Within PBEsol on HSE06 geometries, Al on Hf's site next to N on O's site in monoclinic HfO2 (P21/c) (charge +1, spin 1/2, on the O site with 3 Hf at a mean 2.08 Å, about C1 symmetry, nucleus: O with 3 Hf at 2.05 to 2.13 Å, 2.64 Å from the atom with the most spin) (remark: this charge is never the stable one) is found to have an isotropic hyperfine interaction with the oxygen-17 nucleus of -12.6 MHz, an axial component of the ¹⁷O hyperfine tensor, (A∥ − A_iso)/2 of -3.48 MHz and a Voronoi spin population of the atom of 0.024 electrons. A pair made of a Ga-for-Si substitution and a N-for-O substitution in alpha-quartz silica (P3₂21, no. 154) (charge +1, spin 1/2, about C1 symmetry, nucleus: O with 2 Si at 1.58 to 1.61 Å, 3.55 Å from the atom with the most spin) was studied in r²SCAN on HSE06 geometries (remark: in a test radical the isotropic part was over 25% off the all-electron value), where its isotropic hyperfine interaction with the oxygen-17 nucleus equals -2.03 MHz and its axial component of the ¹⁷O hyperfine tensor, (A∥ − A_iso)/2 equals -2.20 MHz.